Calculated properties

At the r2SCAN level, Ga replacing Sn in a sheet of tin monoselenide (1 of 18 replaced) shows an ionization energy of 4.26 eV.
At the r2SCAN level, the (100) surface of Na2Tl3Br5 [C2/m] (12.7 Å film) shows an ionization energy of 5.98 eV.